Simulation summary

crystal & space group & functional & average volume per atom [Å³/atom] \\
\hline
ordered Si0.5Ge0.5 & P2_1, No. 4 & MACE-MPA-0 (machine-learned potential) & 19.7 \\
InNiCoZr2 & Cmmm, No. 65 & GGA-PBE & 17.2 \\